r²SCAN on r²SCAN+rVV10 geometries run on bare m-HfO2(001) surface, O atom (bonded to O, and to O of the surface) of intact adsorbed O3, coverage 0.95 per nm² (remark: the surface is metastable, as it has a lower form; at best metastable, as a reacted form is lower; a bond of the surface opens) finished: Bader charge of O (ground state) = -0.01 e